DFT results

When the Langmuir–Hinshelwood reaction between C6H6* and O* giving cyclo[CCHCHCHCHCH]* and OH* on Ir(211) is calculated with harmonic transition-state theory on rev-vdW-DF2 (remark: this method missed its lab check on barriers), the log10 of the forward rate constant in s⁻¹ (200 °C, per site at unit coverages) is -3.4, the log10 of the forward rate constant in s⁻¹ (300 °C, per site at unit coverages) is -0.5, the log10 of the forward rate constant in s⁻¹ (400 °C, per site at unit coverages) is 1.5 and the log10 of the backward rate constant in s⁻¹ (300 °C, per site at unit coverages) is 2.4.

We ran r²SCAN+rVV10 on the reaction Si(nBu)(OH)3 → Si(nBu)(OH)2* + OH* (Si(nBu)(OH)3 = butyltrihydroxysilane) on pristine Mo(110) (cell footprint 1.12 nm²) (remark: this method missed its lab check on barriers) and found that its activation barrier (from the adsorbed state) is 0.18 eV and its transition-state energy (relative to the separated reactants) is -1.84 eV.

We ran r²SCAN+rVV10 on monoclinic (P21/c) ZrO2 where La occupies 6.25% of the cation sites and F occupies 3.12% of the anion sites (fully relaxed, single Zr30La2O62F2 SQS) and found that its monoclinic angle is 98.7 degrees and its volume per cation site is 35.82 Å³.

When the (P_Si–N_O) defect complex in quartz (SiO2) [#154] (charge 0, C1 symmetry, local vibrational mode: the highest of 3, shared by the defect's P and N) is calculated with r²SCAN (remark: its lab check passed, but had no case like this), the isotope shift of the harmonic wavenumber (¹⁵N in place of ¹⁴N at the defect's N) is -35.6 cm-1 and the isotope shift of the harmonic wavenumber (³⁰Si in place of ²⁸Si at a Si 1.65 Å from the defect's N) is -1.3 cm-1.

When a 5-atom Co cluster on bare RuO2(110) (unreacted with the surface) is calculated with r²SCAN+rVV10 (remark: this method missed its lab check; the slab's magnetism may be an artefact), the energy of the heaped or upright form less the flat-lying form is 0.19 eV.

We ran r²SCAN+rVV10 on wurtzite Al0.75Sc0.25N with Ti on 12.5% of the cation sites and compensating vacancies on 4.17% of the cation sites (stress-free, one quasi-random Al28Sc12Ti6N48 cell, lowest unconstrained path found for polarization reversal in 48 formula units) (remark: not checked against measurements; the saddle is unconfirmed) and found that its switching barrier is 25.7 meV per formula unit.

We ran r²SCAN on a V_O–2H complex near the a-SiO2/a-InGaZnO4 interface in model 2 (5.7 angstroms inside the SiO2 (amorphous) from interface 2) (remark: one site in one model; the passivant doesn't stay bonded at the defect; includes a wider rearrangement of the stack; an unsure charge correction; not checked against measurements) and found that its passivation reaction energy (negative if exothermic) exchanging atoms with H2 molecules (Fermi level at mid-gap of amorphous InGaZnO4) is -2.35 eV.

We ran ωB97M-V//PBE0-D3(BJ) on the gas-phase reaction Te(NiPr2)2 → Te(NHiPr)(NiPr2) + propene (remark: not checked against measurements) and found that its activation enthalpy at 298 K (one step) is 267.3 kJ/mol, its Gibbs energy of activation at 298 K and 1 bar (one step) is 270 kJ/mol, its Gibbs energy of activation at 500 K and 1 bar (one step) is 270 kJ/mol and its Gibbs energy of activation at 700 K and 1 bar (one step) is 270 kJ/mol.

We ran r²SCAN + T-matrix and Boltzmann transport on the point defect Zr_Zn in GaInZnO4 [#160] (ordered model, q = +2, n_def = 1×10²⁰ cm⁻³, without phonon-carrier scattering) (remark: this method missed its lab check on dopants that give free carriers; the defect's scattering is probably a little low; the real, disordered material conducts heat much less well) and found that its mean phonon-defect scattering rate (0.5 THz) is 0.016 ns⁻¹, its mean phonon-defect scattering rate (1 THz) is 0.22 ns⁻¹, its mean phonon-defect scattering rate (1.5 THz) is 1.4 ns⁻¹, its mean phonon-defect scattering rate (2 THz) is 7.3 ns⁻¹, its mean phonon-defect scattering rate (3 THz) is 46 ns⁻¹ and its mean phonon-defect scattering rate (4 THz) is 29 ns⁻¹.

When the reaction Ti(NMe2)4 → Ti(NMe2)3* + NMe2* (Ti(NMe2)4 = tetrakis(dimethylamido)titanium) at a full inhibitor layer of acetic acid (bound by AcOH → C2H3O2* + ½ H2; 7.6 per nm²), less one molecule per cell, on pristine Ru(0001) (1.57 nm² supercell, gas pressure 10 Pa) is calculated with transition-state theory on rev-vdW-DF2//r²SCAN+rVV10 (remark: not checked against measurements; a surface atom is drawn up, over an unknown barrier; from a constrained structure, not a true saddle; with estimated vibrations), the log10 of the rate constant of the reaction from the adsorbed state in s⁻¹ (250 °C) is -52.3.

We ran r²SCAN+rVV10//rev-vdW-DF2 on SiH2Cl2* → SiHCl2* + H* on Co-precovered Co/Si-terminated CoSi(100) (20.5 Co/nm²) (1.17 nm² of surface per periodic cell) (remark: the same calculation in rev-vdW-DF2 missed its lab check on clean surfaces' barriers; the energy of spin polarization is rev-vdW-DF2's; an adsorbed state may be short-lived; the saddle is mainly another motion than the bond's breaking; the slab's lower magnetic state isn't used; further bonds break past the saddle) and found that its reverse activation barrier from the separately adsorbed products is 2.73 eV.

When the reaction N-H* + N-SiH2Cl* → (N)2SiH2* + HCl (later ligand exchange; following N-H* + SiH2Cl2 → N-SiH2Cl* + HCl; the grafted Si is bonded to one NH of the surface) on (0001) surface of β-Si3N4 covered by 6.0 NH2 and 6.0 NH per nm² (cell cross-section 1.50 nm² parallel to the surface) is calculated with ωB97M-V//r²SCAN+rVV10 with a CCSD(T) cluster correction (remark: r2SCAN+rVV10 missed its lab check on barriers; may be largely strain), the activation barrier is 1.82 eV.

When the reaction IrHCl2(g) → IrCl2(g) + H(g) is calculated with CCSD(T)//ωB97X-D3(BJ) (remark: not checked against measurements), the bond dissociation energy at 0 K is 2.74 eV.

When a vacuum-separated ZrO2 (001) slab containing 4 cation planes and constructed from the nonpolar orthorhombic structure (space group Pbcn) (Miller indices referred to a 5.0 × 5.6 × 5.2 Å cell, clean surface) is calculated with HSE06 on r²SCAN+rVV10 geometries (remark: not checked against measurements; the Pbcn crystal isn't quite a minimum; the film left that phase as it relaxed, and what it became depends on the search), the excess energy per surface area (mean of both faces, relative to the crystal) is 1.298 J/m², the energy relative to the bulk monoclinic (P21/c) phase is 683.9 meV per cation and the magnitude of the difference between its faces' vacuum levels is 0.00 eV.

When P_Nb in NbSi2(10-12) (Si-terminated, site depth 1.2 Å) (optimized geometry has P off its nominal site) is calculated with RPBE on rescaled rev-vdW-DF2 geometries (remark: the same calculation in rev-vdW-DF2 missed its lab check on pure metals; reference state: metastable, as a structure with a displaced host atom lies lower), the segregation energy (from the like site 4.1 Å deep, negative if this site is favored) is -1.91 eV.

When the surface reaction Mo(NH2)Br4(ads) → Mo(NH2)Br3(ads) + Br(ads) on the Mo/N-terminated (001) plane of β-Mo2N is calculated with rev-vdW-DF2 (remark: this method puts whole depositions too far uphill), the reaction energy (each species adsorbed separately) is -0.92 eV.